Task: estimate the HSE06-D3(BJ)//r2SCAN+rVV10 result for the reaction O-[C3H9Si]* + Ru(EtCp)(dmpd) → O-Ru(EtCp)* + [C3H9Si]dmpd (Ru(EtCp)(dmpd) = (2,4-dimethylpentadienyl)(ethylcyclopentadienyl)ruthenium) at a full inhibitor layer of (dimethylamino)trimethylsilane (bound by SiMe3(NMe2) + H* → SiC3H9* + C2H7N; 2.8 per nm²), less one molecule per cell, on amorphous SiO2 with 4.1 OH/nm² (in-plane cell area 1.45 nm²) (remark: not checked against measurements; a higher saddle may lie on the way; from a constrained structure, not a true saddle; one patch of a glass that a learned potential made; the slab has a lower form).
Answer: transition-state energy relative to the separated reactants 2.15 eV and surface reaction barrier starting from the adsorbed state 3.02 eV

Task: estimate the r2SCAN+rVV10 result for a free-standing (101) film of 12 cation layers cut from non-polar orthorhombic (Pbcn) Hf0.5Zr0.5O2 (indexed on a 4.9 × 5.7 × 5.2 Å cell, Hf and Zr in alternate planes, bare) (remark: not checked against measurements).
Answer: surface stress σ_s parallel to the 5.69 Å side of the cell (+ tensile, − compressive) 2.55 N/m, surface stress perpendicular to the 5.69 Å cell edge (tensile positive) 4.41 N/m and unsigned shear surface stress along the cell's 5.69 Å side 0.33 N/m

Task: estimate the DD-PBE0 on HSE06 geometries result for a pair made of Al on a lattice site and the Ni interstitial in c-elemental silicon (charge 0, spin 1/2, about Cs symmetry, nucleus: Ni with 5 Si at 2.31 to 2.38 Å and 1 Al at 2.36 Å, part of the defect and with the most spin) (remark: not checked against measurements; rough, as it's sensitive to the k-mesh).
Answer: C_Q(⁶¹Ni) -7.44 MHz

Task: estimate the transition-state theory on rev-vdW-DF2//r2SCAN+rVV10 result for the reaction [C4H10O3P]* + Ru(tmm)(CO)3 → [C4H10O3P]Ru(tmm)(CO)2* + CO (Ru(tmm)(CO)3 = tricarbonyl(trimethylenemethane)ruthenium) at a full inhibitor layer of butylphosphonic acid (bound by BuPO3H2 + OH* → PC4H10O3* + H2O; 3.3 per nm²), less one molecule per cell, on amorphous HfO2 with 6.7 OH/nm² (lateral cell area 1.19 nm², under 10 Pa of gas) (remark: not checked against measurements; an unconfirmed saddle; one patch of a glass that a learned potential made; the separated products may be too high; with estimated vibrations).
Answer: log10(net TOF / s⁻¹) at 150 °C, without competing reactions -14.1, log10(net TOF / s⁻¹) at 250 °C, without competing reactions -11.5 and log10(net TOF / s⁻¹) at 350 °C, without competing reactions -9.7

Task: estimate the scalar-relativistic ωB97M-V result for the tantalum–tungsten neutral-atom pair in isolation (head-on approach along the lowest potential curve found, at the stated c.m. energy) (remark: not checked against measurements; lacks spin-orbit coupling, which matters here).
Answer: r_min(E = 1 eV) 1.757 Å, r_min(E = 3 eV) 1.693 Å, r_min(E = 10 eV) 1.564 Å, r_min(E = 30 eV) 1.400 Å and r_min(E = 100 eV) 1.182 Å

Task: estimate the harmonic transition-state theory on RPBE//rev-vdW-DF2 result for the reaction Al(CH3)3* + CuCl* → Al(CH3)3Cl* + Cu* on Cu(111) (remark: the path may rise further; a lower minimum lies just before the saddle; only an estimate, as no saddle converged).
Answer: log10 of the forward rate constant in s⁻¹ at 200 °C, per site at unit coverages 12.6, log10 of the forward rate constant in s⁻¹ at 300 °C, per site at unit coverages 12.7 and log10 of the forward rate constant in s⁻¹ at 400 °C, per site at unit coverages 12.8

Q: What does rev-vdW-DF2 give for stepped Rh(211) with one Rh atom at a depth of 4.5 Å replaced by F?
A: The height of F relative to the top atomic plane of the clean surface is -4.00 Å, the off-center displacement of F is 0.55 Å, the F–Rh nearest-neighbour distance is 2.24 Å, the F Bader charge is -0.65 e and the Δr_max (host atoms) is 0.07 Å.

Q: What does transition-state theory on ωB97M-V//r2SCAN+rVV10 with a CCSD(T) cluster correction give for the reaction CH3* → CH2* + H* (decomposition of an adsorbed fragment; the group's H moves to a surface Si atom that is two bonds from its site) at two neighbouring atoms of a step's edge (Si-CH3 and bare Si) on otherwise H-terminated 4H-SiC(000-1) with bilayer steps (in-plane supercell area 2.62 nm²) (remark: r2SCAN+rVV10 missed its lab check on barriers)?
A: The log10[k(1100 °C)/s⁻¹] is 7.8, the log10[k(1350 °C)/s⁻¹] is 8.6 and the log10[k(1600 °C)/s⁻¹] is 9.2.

Task: estimate the r2SCAN+rVV10 result for the reaction O-H* + HfCl4 → O-HfCl3* + HCl at a full inhibitor layer of acetic acid (bound by AcOH + OH* → C2H3O2* + H2O; 5.6 per nm²), less one molecule per cell, on native copper oxide modeled as Cu2O(100) with 5.6 bridging OH nm⁻² (in-plane cell area 1.43 nm²) (remark: not checked against measurements; an unconfirmed saddle).
Answer: transition-state energy relative to the separated reactants -0.49 eV, surface reaction barrier starting from the adsorbed state 1.37 eV and transition-state energy difference between the inhibited and uninhibited surfaces (inhibited − uninhibited, each at its best site) 0.43 eV

Q: What does rev-vdW-DF2 give for Si2Cl6 adsorbed on Si-terminated NbSi2(10-12) (remark: this method missed its lab check)?
A: The E_ad (negative = bound) is -0.52 eV and the E_f [HCl(g)/SiH4(g)/H2(g) reference] is -5.27 eV.

Q: What does ωB97X-D3(BJ) give for gaseous InH2(OH2)⁺ (singlet, cation of: aquadihydridoindium)?
A: The Hirshfeld charge q(In) is 0.83 e, the Hirshfeld charge on each terminal H atom bonded to the central In is -0.05 e and the Hirshfeld charge on the aqua ligand is 0.28 e.

Q: What does PBEsol give for perovskite-phase SrTiO3 with Ba occupying 3 of the Sr sites in 4 formula units (lowest arrangement found, (110) film at -2% biaxial strain, space group Pmm2, pseudocubic axes a ≤ b) (remark: the same calculation in PBEsol on the r2SCAN+rVV10 structure missed its lab check; for one orientation of the dopants)?
A: The ε_∞ along a is 6.06, the high-frequency relative permittivity ε_∞ in the b direction is 6.06 and the high-frequency dielectric constant along c is 6.41.

Q: What does optB88-vdW//rev-vdW-DF2 give for adsorbed cyclo-CH2CH2CH2CH2CHCH on the (111) surface of platinum (remark: the same calculation in rev-vdW-DF2 missed its lab check on binding energies)?
A: The G_ads (harmonic), 10 Pa, 200 °C is -0.20 eV, the G_ads (harmonic), 10 Pa, 300 °C is 0.07 eV and the G_ads (harmonic), 10 Pa, 400 °C is 0.33 eV.

Q: What does r2SCAN-D4//ωB97X-D3(BJ) give for the gas-phase dissociation TaCl2(OEt) → TaCl2 + OEt (remark: not checked against measurements; a ground state's spin is unsure; a structure keeps a stray imaginary mode)?
A: The bond dissociation energy at 0 K is 4.93 eV.

Q: What does RPBE on r2SCAN geometries give for Ag migration by the vacancy mechanism in Zr (P63/mmc) (on Zr's site, paired with a vacancy of Zr) (remark: the same calculation in r2SCAN missed its lab check on differences between solutes)?
A: The E_a for diffusion, equilibrium c_v is 2.69 eV and the Q at fixed vacancy concentration is 0.64 eV.

Task: estimate the r2SCAN+rVV10 result for an isolated ZnO(0001) slab of 4 cation planes built from the P6_3mc wurtzite phase (bare, faces named by its polarization as cut) (remark: not checked against measurements; the film left that phase as it relaxed, and what it became depends on the search).
Answer: mean cation Bader charge Q_B in cation layer 1 from the positively polarised surface 1.27 e, mean cation Bader charge Q_B in cation layer 2 from the positively polarised surface 1.28 e, mean cation Bader charge Q_B in cation layer 3 from the positively polarised surface 1.28 e and mean cation Bader charge Q_B in cation layer 4 from the positively polarised surface 1.27 e

Q: What does rev-vdW-DF2 on r2SCAN+rVV10 geometries give for one Ar atom in phosphosilicate glass with one P to eight Si (modelled as Si32P4O74) (at one cell's lowest site, centred 3.31 Å from the nearest atom of the undisturbed glass, closest contact Ar to O 3.32 Å) (remark: not checked against measurements; the glass is a bond-switching model)?
A: The incorporation energy relative to the isolated gas species (negative if bound) is -0.26 eV.

Task: estimate the DD-PBE0 on HSE06 geometries result for S on the O site in bixbyite indium sesquioxide (charge +1, spin 1/2, about C1 symmetry, nucleus: In with 6 O at 2.12 to 2.25 Å, 3.57 Å from the atom with the most spin) (remark: this charge is never the stable one; the isotropic part lacks core polarization).
Answer: isotropic hyperfine coupling constant a_iso for ¹¹⁵In -51.0 MHz and ¹¹⁵In dipolar hyperfine coupling T (A∥ = A_iso + 2T) -1.34 MHz

Task: estimate the r2SCAN+rVV10//rev-vdW-DF2 result for the SiCl(a) → Cl(a) + Si(a) dissociation step on the Mo(111) facet (remark: the same calculation in rev-vdW-DF2 missed its lab check; no saddle was found on the path).
Answer: energy barrier of the proposed pathway from the adsorbed reactant 0.00 eV

Task: estimate the optB88-vdW//rev-vdW-DF2 result for CCN* dissociation into CN* and C* on the Ru/Si-terminated (110) surface of CsCl-type RuSi (remark: the same calculation in rev-vdW-DF2 missed its lab check).
Answer: forward activation barrier from the adsorbed reactant 1.34 eV

Q: What does ωB97X-D3(BJ) give for gaseous HfF(NH2) (name: amidofluorohafnium)?
A: The ZPE is 0.696 eV, the lowest harmonic frequency is 101 cm-1 and the highest vibrational frequency in the harmonic approximation is 3655 cm-1.

Q: What does HSE06 give for an Al atom (bonded to 4 O at 1.75 to 1.86 Å; 1.1 Å into the amorphous Al2O3 from the interface) in a stack of Al2O3 on the cation-terminated In0.5Ga0.5As(001) surface (remark: one small model of the interface; the alloy is an ordered stand-in)?
A: The IAO atomic charge of aluminum in the electronic ground state is 1.33 e.

Task: estimate the ωB97M-V//ωB97X-D3(BJ) result for gaseous RhBr4 (name: rhodium tetrabromide) (remark: spin-contaminated).
Answer: weight of Br-centered 4p orbitals in the vertical-ionization hole orbital 61 %, weight of Rh-centered 4d orbitals in the vertical-ionization hole orbital 38 % and r_rms of the orbital vacated on vertical ionisation 2.1 Å

Q: What does r2SCAN with a full core hole give for an O atom (neighbours Ga at 1.85 Å (which has 4 O), In at 2.06 Å (4 O), In at 2.14 Å (5 O); 2.52 Å from the defect) at an O vacancy (charge 0; the missing O was bonded to 4 In; nearest metals In at 1.8 Å, In at 2.2 Å, In at 2.3 Å, In at 2.5 Å and In at 3.7 Å) in amorphous In-Ga-Zn oxide (In:Ga:Zn = 5:1:3) (1 eV broadening, energy scale calibrated to ZnO's measured peak) (remark: such values missed their lab check; a learned potential made the glass)?
A: The rising-edge energy at 0.25 Mb in the O K-edge absorption spectrum is 531.35 eV, the centre of gravity of the oxygen K-edge X-ray absorption spectrum over 528–548 eV is 538.43 eV, the O K-edge NEXAFS peak position (1st of 3) is 534.0 eV, the O K-edge absorption peak energy (2nd of 3 peaks) is 538.2 eV and the O K-edge photoabsorption peak location (no. 3 of 3) is 544.4 eV.